KBSiS4 (I-4) by LAK (remark: doubtful: it includes the strain energy of another functional's geometry) => formation enthalpy -0.82 eV/atom
Ba3Rh6Zn2Cd (C2/m) by MS-PBEl => average DOS within approximately ±0.4 eV of the Fermi level 0.723 states/eV per atom
HfNb3PdIn (P1) by r²SCAN => average DOS within approximately ±0.4 eV of the Fermi level 0.762 states/eV per atom, G_VRH 43.65 GPa, E_Hill 119.2 GPa, Γ-point frequency of the computational cell's topmost phonon branch 228.3 1/cm, ν_H 0.366, polycrystalline longitudinal sound velocity 4.490 km s⁻¹
MgS (magnesium sulfide) (I-4m2), fixed MnS cell by PET-OMat-S (machine-learned potential) (remark: doubtful) => Γ-point frequency of the computational cell's topmost phonon branch 338.5 1/cm
Y3Fe2Cd (P4/mmm) by r²SCAN (remark: doubtful: it relaxed to a cell whose proportions differ from the given one's by over 8%) => bulk modulus B_0 60 GPa
ordered CoAlSi0.5Ge0.5 (Imma) by HSE => V/N 13.7 A^3/atom
Ir2PdCd3 (Cmmm) by GGA-PBEsol => V/N 16.2 A^3/atom
ordered Zn0.75Cd0.25AlAsO (P1) by GGA-PBEsol => harmonic mean of the directional hole effective masses 0.636 m_e, G_VRH 28.98 GPa, E_Hill 77.84 GPa, Γ-point frequency of the computational cell's topmost phonon branch 643.7 1/cm, formation energy referenced to the Pca21 phases of ZnAlAsO and CdAlAsO 0.071 meV per atom, ν_H 0.343
Ca3AlO (Pm-3m) by LDA => V/N 21.4 A^3/atom
ordered SnS1.5Se0.5 (P-1), (100) biaxial strain, ε = +1.6% by HSE06+D3(BJ) => computed smallest direct gap 1.433 eV, strain energy per atom 5.651 meV per atom, average in-plane stress (σ_xx + σ_yy)/2 (tensile > 0) 2.418 GPa
Pt2CdAl (P4/mmm) by MN15-L (remark: doubtful) => average v_F 7.071 10⁵ m/s
MgScPdIn (F-43m) by GGA-PBEsol => formation enthalpy -0.56 eV/atom
ordered LiCd0.5Zn0.5Sb (R3m) by r²SCAN => V/N 23.1 A^3/atom
NbPd2Al (P4/mmm), at a pressure of 6 GPa by v2-sregTM => average DOS within approximately ±0.2 eV of the Fermi level 0.575 states/eV per atom, average v_F 4.769 10⁵ m/s
RbRhSe2 (R3m) by rev-vdW-DF2 => V/N 24.1 A^3/atom
ordered AgIn0.5Ga0.5S0.5Se1.5 (P1) by HSE => V/N 25.8 A^3/atom
SrIrZn (P-6m2) by PET-OMat-S (machine-learned potential) => c44 24.58 GPa, ν_H 0.334, polycrystalline longitudinal sound velocity 3.456 km s⁻¹, S-wave velocity of the polycrystalline material 1.726 km s⁻¹, Debye temperature derived from elastic moduli 201.3 K
MgPb3Ga4O10 (P1) by GGA-PBEsol => theoretical density 6.853 g/cc, mean nearest-neighbour distance 1.933 angstrom, cell parameter a 5.393 angstrom, b 6.045 angstrom, lattice parameter c 8.971 angstrom, ⟨d⟩ from the Mg site to its 7 NNs 2.267 angstrom
Ta2PtAl3 (P63/mmc), fixed Ta2NiAl3 cell by r²SCAN => mean nearest-neighbour distance 2.576 angstrom, ⟨d⟩ from the Pt site to its 6 NNs 2.470 angstrom
BaZnGa2Al (I-4m2) by optPBE-vdW => V/N 22.9 A^3/atom
ordered In0.2Ga0.8As (Imm2) by GGA-PBEsol => formation enthalpy -0.28 eV/atom
LuZr3In2 (P-3m1), fixed HfZr3In2 cell by GGA-PBEsol (remark: without LO-TO splitting) => highest-frequency Γ mode without LO–TO splitting 209 1/cm
ordered NaSbS0.5TeSe0.5 (P1) by GGA-PBEsol => V/N 28.9 A^3/atom
MgCdZnS3 (R3m) by HSEsol => V/N 22.0 A^3/atom
LaYSiSe (R3m), on the lattice of LaYGeSe by GGA-PBEsol (remark: doubtful) => bulk resistivity at room temperature 51.8 micro-ohm cm
MgTa2C (R-3m) by MS0 => average DOS within approximately ±0.2 eV of the Fermi level 0.422 states/eV per atom, average v_F 3.071 10⁵ m/s
MgLaNi2P2 (P-3m1), -1.5% biaxial strain in the (11-20) plane by GGA-PBEsol => lowest zone-center optical phonon frequency (negative if imaginary) 123.8 1/cm
Ba4NiZn (P4/mmm) by GGA-PBEsol => average DOS within approximately ±0.2 eV of the Fermi level 0.983 states/eV per atom, G_VRH 9.57 GPa, E_Hill 24.25 GPa, c11 41.77 GPa, c12 9.13 GPa, c13 8.11 GPa
Ti3Pt4 (I4/mmm) by PET-OMat-S (machine-learned potential) => c44 76.95 GPa, ν_H 0.352
Mg2BeZnSe4 (I-42m) by r²SCAN => V/N 22.9 A^3/atom
Y3InSc4Te4 (I4mm) by LDA => average DOS within approximately ±0.4 eV of the Fermi level 0.941 states/eV per atom
Ba4ZnCdAs4 (Cm) by r²SCAN (remark: doubtful: this method may have relaxed the cell to another structure than the given one) => V/N 32.7 A^3/atom